alpha-quartz silicon dioxide, Al_Si–Li_i complex, charge +1, spin 1/2, about C1 symmetry, nucleus: O with 1 Si at 1.61 Å, 1 Al at 1.73 Å and 1 Li at 1.96 Å, 2.76 Å from the atom with the most spin by hybrid DFT (HSE06) (remark: HSE06, which gave the structure, may spread the hole too far) => net p spin on the atom (in its PAW sphere) 0.062 electrons
a regular Al-O bond near the interface of amorphous Al2O3 on SnO(001), 0.4 Å into the amorphous Al2O3 from interface 1, total charge 0, reaction: Al-O + H2O → Al-OH + H-O by RPBE (remark: one path at one site in one model; may include a change elsewhere in the stack; not checked against measurements) => forward barrier 0.33 eV, reverse barrier 0.35 eV, reaction energy (final less initial state) -0.01 eV
a single Mo adatom at a B step (with a triangular microfacet) of Co(0001) by transition-state theory on RPBE (remark: the same calculation in r2SCAN+rVV10 missed its lab check on barriers; the search for paths was incomplete; a saddle lies slightly off the traced path) => rate per path of hopping on the terrace (25 °C) 6.8e+07 s⁻¹, rate per path of hopping on the terrace (100 °C) 5.9e+08 s⁻¹, rate per path of hopping on the terrace (250 °C) 6.9e+09 s⁻¹, rate per path of hopping on the terrace (400 °C) 2.7e+10 s⁻¹
CrF3(01-12) at its fivefold site, reaction Cr(acac)2* + F* → Cr vacancy + CrF(acac)2(g) at a top Cr atom (originally bonded to 5 F), 1.27 nm² cell by r2SCAN+rVV10 (remark: not checked against measurements; a state may be metastable; crowded by its periodic images; includes a rearrangement of the surface) => desorption energy of the etch product 6.68 eV
amorphous Ga-Zn oxide (Ga:Zn = 1:2), O atom (bonded to 1 Ga and 2 Zn; 2.68 Å from the defect) at interstitial H (charge -1; as a hydroxyl; nearest metals Zn at 2.4 Å, Zn at 2.5 Å, Ga at 2.6 Å, Zn at 2.7 Å and Ga at 3.2 Å) by HSE06 on r2SCAN geometries (remark: such values missed their lab check; a learned potential made the glass; the structure isn't a minimum in HSE06; metals trap two of the electrons, and in HSE06 such forms are almost never as stable as charge +1; includes a lasting rearrangement of the glass) => quadrupole coupling C_Q of ¹⁷O 5.82 MHz
orthorhombic antipolar Hf0.5Zr0.5O2 (space group No. 61, Pbca) containing yttrium on 6.25% and tantalum on 6.25% of its cation sites, in-plane cell vectors of the polar phase's (001) plane scaled by 0% biaxial strain, own orientation of lowest energy, one special quasi-random Hf14Zr14Y2Ta2O64 cell by r2SCAN+rVV10 => volume per cation site 33.35 Å³, mean in-plane stress (positive if tensile) -0.5 GPa
the reaction TaH3Cp2(g) + 3 SiH2Cl2(g) → TaSi2(s) + SiCl2(g) + 5 C2H2(g) + 5/2 H2(g) + 4 HCl(g) by r2SCAN+rVV10//rev-vdW-DF2 (remark: this method missed its lab check, putting depositions too far uphill) => electronic reaction energy 15.68 eV, reaction free energy with each gas at 1 bar (200 °C) 9.03 eV, reaction free energy with each gas at 1 bar (300 °C) 7.79 eV, reaction free energy with each gas at 1 bar (400 °C) 6.53 eV
LiF(100), ligand transfer F* + SiH2Cl2 → Cl* + SiH2FCl, which hands Cl to a top Li atom (originally bonded to 5 F), 1.18 nm² cell by ωB97M-V//r2SCAN+rVV10 (remark: r2SCAN+rVV10 missed its lab check on barriers; a higher saddle may lie on the way; a lower path may exist; the saddle may be that of another motion) => activation barrier (from the adsorbed state) 1.07 eV, transition-state energy (relative to the separated reactants) 0.73 eV, reverse barrier (from the adsorbed products) 1.33 eV, overall barrier (largest rise from any state to a later one, desorption included) 1.07 eV